Calculated properties

The hafnium–aluminum complex (Hf(Zr)–Al(Zr)) in monoclinic ZrO2 in P21/c (charge 0, spin 1/2, about C1 symmetry, nucleus: O with 3 Zr at 2.05 to 2.20 Å, 2.76 Å from the atom with the most spin) was studied in PBEsol on HSE06 geometries (remark: a lower, rearranged state exists), where its ¹⁷O A_iso equals -6.27 MHz, its ¹⁷O anisotropic hfi parameter (A∥ − a)/2 equals -10.6 MHz and its Voronoi atomic spin population ρ equals 0.067 electrons.